Simulation summary

| Crystal | Symmetry | System | Functional | Remark | Defect formation enthalpy ΔHf [eV] |
|---|---|---|---|---|---|
| hexagonal PtNi6Sn intermetallic | P-6m2, hexagonal | neutral interstitial O atom, 24-site supercell, all Δμ = 0 relative to the elemental phases | DFT-HSE06 | doubtful: it includes the strain energy of another functional's geometry | 1.24 |
| tetragonal Rh14CuAl intermetallic | P4/mmm, tetragonal | neutral Cu on the Rh site (site 2 of 5), 32-site supercell, all Δμ = 0 relative to the elemental phases | DFT-r2SCAN | - | 0.51 |
| trigonal WSnS4 (tungsten tin sulfide) | P-3m1, trigonal | neutral vacant Sn site, 48-site supercell, all Δμ = 0 relative to the elemental phases | r2SCAN+rVV10 | - | 3.67 |
| hexagonal Sr5Ga5Bi intermetallic | P-6m2, hexagonal | neutral vacant Sr site (14-fold site), 33-site supercell, all Δμ = 0 relative to the elemental phases | r2SCAN+SOC | doubtful: it includes the strain energy of another functional's geometry | 0.51 |
| Sn3Ge2 | Cm | neutral Sn vacancy (site 2 of 6), 30-atom cell, Ge-rich | PET-MAD-S 1.6 (machine-learned potential) | - | 1.89 |
| monoclinic Zr10NiSnSb4 (zirconium nickel tin antimonide) | C2, monoclinic | neutral Sn on the Zr site (6-fold site), 32-site supercell, all Δμ = 0 relative to the elemental phases | r2SCAN+rVV10 | - | 1.62 |
| hexagonal Zr4ZnC2Bi | P-6m2, hexagonal | neutral Zr on the Bi site, 32-site supercell, all Δμ = 0 relative to the elemental phases | r2SCAN+D3(BJ)-ATM | doubtful: it includes the strain energy of another functional's geometry | 1.14 |
| tetragonal FeCo2PtNi4 intermetallic | P4mm, tetragonal | neutral vacant Ni site (next to 4 Co, 4 Ni and 4 Pt), 32-site supercell, all Δμ = 0 relative to the elemental phases | DFT-PBEsol | - | 1.61 |
| cubic Ni6In2C (nickel indium carbide) | Fm-3m, cubic | neutral vacant C site, 36-site supercell, all Δμ = 0 relative to the elemental phases | TM | doubtful: it includes the strain energy of another functional's geometry | 0.55 |
| Ti2Pd2InGa | P-6m2 | neutral Ga vacancy, 36-atom cell, from the pure elements | PET-OMat-S (machine-learned potential) | - | 1.19 |
| monoclinic AgCuSnTe3 (silver copper tin telluride) | P2_1/m, monoclinic | neutral Cu on the Te site (next to 3 Ag, 2 Sn and 1 Te), 24-site supercell, all Δμ = 0 relative to the elemental phases | r2SCAN+D3(BJ)-ATM+SOC | doubtful: it includes the strain energy of another functional's geometry | 1.22 |
| orthorhombic SrCaGa4O8 (strontium calcium gallium oxide) | Imm2, orthorhombic | neutral Ca self-interstitial, 28-site supercell, all Δμ = 0 relative to the elemental phases | DFT-r2SCAN | - | -0.76 |